Formula & Space group & System & Theory & Lattice constant a [Å] & Lattice constant b [Å] & Lattice constant c [Å] & Density [g/cm³] & Mean distance to the nearest neighbour [Å] \\
\hline
FeSnPb & Ima2 & spins ferromagnetic & r2SCAN & 5.421 & 6.905 & 6.886 & 9.837 & 2.833 \\